DFT results

crystal  system  functional  remark  result
non-crystalline InGaZnO4  O atom (bonded to 2 In and 2 Zn; 2.90 Å from the defect) at an O vacancy holding one H (charge +1; as H on metal; the missing O was bonded to 2 In, 1 Ga and 1 Zn; nearest metals Ga at 2.0 Å, In at 2.3 Å, Zn at 2.3 Å, In at 2.4 Å and Zn at 3.3 Å)  r2SCAN  such values missed their lab check; a learned potential made the glass  nuclear quadrupole coupling constant C_Q of ¹⁷O 2.35 MHz; EFG asymmetry parameter η 0.88
amorphous In-Ga-Zn oxide (In:Ga:Zn = 1:3:2)  O atom (bonded to 2 Ga and 2 Zn; 2.81 Å from the defect) at interstitial H (charge -1; as H on metal; nearest metals Zn at 1.6 Å, In at 2.1 Å, Ga at 2.4 Å, Ga at 3.1 Å and Ga at 3.2 Å)  r2SCAN  such values missed their lab check; a learned potential made the glass; usually not the lowest form at this charge; includes a lasting rearrangement of the glass  nuclear quadrupole coupling constant C_Q of ¹⁷O -2.91 MHz; EFG asymmetry parameter η 0.66
amorphous mixed oxide of indium, gallium and zinc in the atomic proportions 2:2:1  O atom (bonded to 2 In, 1 Ga and 1 Zn; 2.98 Å from the defect) at interstitial H (charge -1; as a hydroxyl; nearest metals Ga at 2.3 Å, In at 2.6 Å, In at 2.7 Å, Ga at 2.7 Å and In at 2.9 Å)  HSE06 on r2SCAN geometries  such values missed their lab check; a learned potential made the glass; the structure isn't a minimum in HSE06; metals trap two of the electrons, and in HSE06 such forms are almost never as stable as charge +1  nuclear quadrupole coupling constant C_Q of ¹⁷O -2.13 MHz
amorphous mixed oxide of indium, gallium and zinc in the atomic proportions 2:1:1  O atom (bonded to 3 In at 2.07 to 2.11 Å), defect-free, quenched sample 3  HSE06 on r2SCAN geometries  such values missed their lab check; a learned potential made the glass  nuclear quadrupole coupling constant C_Q of ¹⁷O 4.01 MHz
amorphous mixed oxide of indium, gallium and zinc in the atomic proportions 1:2:1  O atom (bonded to 1 In, 1 Ga and 1 Zn; 3.23 Å from the defect) at interstitial H (charge -1; as a hydroxyl; nearest metals Ga at 2.5 Å, Ga at 2.6 Å, Ga at 2.9 Å, Ga at 3.0 Å and Zn at 3.2 Å)  HSE06 on r2SCAN geometries  such values missed their lab check; a learned potential made the glass; metals trap two of the electrons, and in HSE06 such forms are almost never as stable as charge +1  nuclear quadrupole coupling constant C_Q of ¹⁷O 4.85 MHz
amorphous In-Zn oxide (In:Zn = 1:1)  O atom (bonded to 2 In and 2 Zn; 3.39 Å from the defect) at an O vacancy (charge 0; the missing O was bonded to 3 In; nearest metals In at 1.8 Å, In at 1.9 Å, In at 2.7 Å, Zn at 3.0 Å and Zn at 3.3 Å)  LAK on r2SCAN geometries  such values missed their lab check; a learned potential made the glass  nuclear quadrupole coupling constant C_Q of ¹⁷O -2.63 MHz
amorphous mixed oxide of indium, gallium and zinc in the atomic proportions 4:1:1  O atom (bonded to 2 In and 1 Ga at 1.85 to 2.09 Å), defect-free, quenched sample 4  LAK on r2SCAN geometries  such values missed their lab check; a learned potential made the glass  nuclear quadrupole coupling constant C_Q of ¹⁷O 5.53 MHz
amorphous In-Zn oxide (In:Zn = 2:1)  O atom (bonded to 4 In at 2.13 to 2.26 Å), defect-free, quenched sample 1  LAK on r2SCAN geometries  such values missed their lab check; a learned potential made the glass  nuclear quadrupole coupling constant C_Q of ¹⁷O 1.12 MHz
non-crystalline Ga2O3  O atom (bonded to 3 Ga; 2.61 Å from the defect) at an O vacancy (charge 0; the missing O was bonded to 3 Ga; nearest metals Ga at 1.6 Å, Ga at 1.6 Å, Ga at 1.9 Å, Ga at 3.4 Å and Ga at 3.5 Å)  LAK on r2SCAN geometries  such values missed their lab check; a learned potential made the glass  nuclear quadrupole coupling constant C_Q of ¹⁷O 4.45 MHz
amorphous In-Ga oxide (In:Ga = 1:5)  O atom (bonded to 3 Ga; 3.69 Å from the defect) at interstitial H (charge -1; as a hydroxyl; nearest metals Ga at 2.6 Å, Ga at 2.6 Å, In at 2.8 Å, Ga at 3.1 Å and Ga at 3.1 Å)  HSE06 on r2SCAN geometries  such values missed their lab check; a learned potential made the glass; metals trap two of the electrons, and in HSE06 such forms are almost never as stable as charge +1  nuclear quadrupole coupling constant C_Q of ¹⁷O 3.41 MHz
amorphous mixed oxide of indium, gallium and zinc in the atomic proportions 5:1:3  O atom (bonded to 4 In; 2.87 Å from the defect) at interstitial H (charge -1; as a hydroxyl; nearest metals Zn at 2.4 Å, In at 2.6 Å, In at 2.7 Å, In at 2.7 Å and In at 2.8 Å)  HSE06 on r2SCAN geometries  such values missed their lab check; a learned potential made the glass; it may ionize in a larger cell; metals trap two of the electrons, and in HSE06 such forms are almost never as stable as charge +1  nuclear quadrupole coupling constant C_Q of ¹⁷O -2.95 MHz
amorphous In-Ga oxide (In:Ga = 2:1)  O atom (bonded to 4 In; 4.00 Å from the defect) at interstitial H (charge +1; as a hydroxyl; nearest metals In at 2.6 Å, In at 2.6 Å, In at 2.9 Å, In at 3.2 Å and Ga at 3.4 Å)  LAK on r2SCAN geometries  such values missed their lab check; a learned potential made the glass  nuclear quadrupole coupling constant C_Q of ¹⁷O -3.25 MHz
amorphous ternary oxide containing indium and gallium in a mole ratio of 1 to 1  O atom (bonded to 3 In at 2.09 to 2.13 Å), defect-free, quenched sample 3  HSE06 on r2SCAN geometries  such values missed their lab check; a learned potential made the glass  nuclear quadrupole coupling constant C_Q of ¹⁷O 4.48 MHz